Calculated properties

rev-vdW-DF2 gives the reaction ZrCl4* → ZrCl3* + Cl* on Si-terminated ZrSi2(021) (axes c < a < b) (remark: this method puts whole depositions too far uphill) a reaction energy at infinite separation of the adsorbed species of -0.67 eV. HSE06 on r²SCAN geometries gives an O atom (bonded to 1 In, 1 Ga and 2 Zn; 3.04 Å from the defect) at an O vacancy holding two H (charge 0; as two H on metals; the missing O was bonded to 2 In and 1 Zn; nearest metals In at 2.0 Å, In at 2.1 Å, Zn at 2.2 Å, Ga at 2.9 Å and Zn at 3.3 Å) in a-InGaZnO4 (cooling rate 3 K/ps) (remark: such values missed their lab check; a learned potential made the glass) a ¹⁷O quadrupole coupling C_Q (eQV_zz/h) of 3.05 MHz. DFT-r2SCAN predicts that Mg on a lattice site in diamond cubic silicon [Fd-3m] (remark: this charge state isn't settled; may be far off, from a poor partition) has a Bader charge on Mg for defect charge state q = +1 of 1.48 e, a Bader charge on Mg for defect charge state q = -1 of 1.51 e and a Bader charge on Mg for defect charge state q = -2 of 1.53 e. DFT (LDA) gives a 4-layer stack of GaS in AbbA BccB CaaC AbbA stacking (sites lettered from the bottom, anions in capitals) (remark: not checked against measurements) a valence band edge Ev relative to the vacuum above the top surface of -5.834 eV and an energy of the conduction band bottom with the top-side vacuum level set to zero of -4.239 eV. DFT (LDA) gives La,Nb-codoped polar orthorhombic ZrO2 (Pca2₁) with 3.12% La and 3.12% Nb on the cation sites (stress-free, one quasi-random Zr30LaNbO64 cell, uniform polarization reversal with oxygen crossing the cation planes, through Pbcm) (remark: the same calculation in r2SCAN+rVV10 missed its lab check; real films switch at far lower fields) a forward intrinsic coercive field (maximum-slope estimate from the switching path) of 14.4 MV/cm and a homogeneous-switching coercive field from the path's steepest slope, backward of 14.9 MV/cm. PBEsol + Landauer transport gives the (10-15)[1-210] STGB in hcp Ru (remark: the same calculation in r2SCAN missed its lab check) a specific resistance of 0.697 fΩ m², an average electron reflection coefficient of 54.7 % and an areal Landauer conductance of 0.7846 ×10¹⁵ S/m². LAK + defect scattering theory gives an Y-site vacancy in yttrium monosilicide (YSi) [Cmcm] (remark: not checked against measurements) a Δρ0,avg/c in the dilute limit of 56.7 μΩ cm per at.%. DFT-r2SCAN predicts that a Zn atom (bonded to 4 O; 3.85 Å from the defect) at an O vacancy holding one H (charge +1; as H on metal; the missing O was bonded to 3 In and 1 Zn; nearest metals Zn at 1.7 Å, In at 2.2 Å, In at 2.5 Å, In at 2.6 Å and In at 3.4 Å) in amorphous In-Ga-Zn oxide (In:Ga:Zn = 3:1:2) (remark: such values missed their lab check; a learned potential made the glass; includes a lasting rearrangement of the glass) has an electric quadrupole interaction constant C_Q(⁶⁷Zn) of -33.3 MHz and a quadrupole asymmetry parameter η of 0.73. r²SCAN+rVV10 predicts that magnesium and niobium co-doped GaN, hexagonal BN-like polymorph with planarity enforced, 8.33% and 4.17% of cation sites respectively (stress-free, one quasi-random Ga42Mg4Nb2N48 cell) (remark: not checked against measurements) has an a-axis length of 3.334 Å and a cell parameter c of 4.665 Å. RPBE//r²SCAN+rVV10 predicts that the reaction Al* + 3 F* + H2(g) → Al vacancy + AlHF2(g) + HF(g) at a top Al atom (originally bonded to 2 O and 2 F) on amorphous Al2O3 with 7.2 F per nm² (1.11 nm² cell) (remark: r2SCAN+rVV10 missed its lab check on which materials etch; one patch of a glass that a learned potential made; the surface is metastable, as it has a lower form) has an overall reaction energy per atom removed of 3.18 eV. rev-vdW-DF2 gives the dissociation of adsorbed CHCHCHCHCH into adsorbed CHCHCHCCH and H on Ni/Si-terminated NiSi(010) (b < a < c setting) a carbon-hydrogen distance in the activated complex (bond being broken) of 1.92 Å, a ν_imag of the transition state (magnitude, slab frozen) of 563 cm-1, a net Bader charge on the adsorbate in the activated complex of -2.13 e and a ZPE correction to Ea,fwd of -0.19 eV. optB88-vdW//rev-vdW-DF2 predicts that the reaction Al(C2H5)3I* → Al(C2H5)2I* + C2H5* on Al/Sc-terminated Al3Sc(111) (remark: the same calculation in rev-vdW-DF2 missed its lab check; no saddle, as the path falls straight to the products) has a barrier along the proposed path, relative to the adsorbed reactant of 0.49 eV.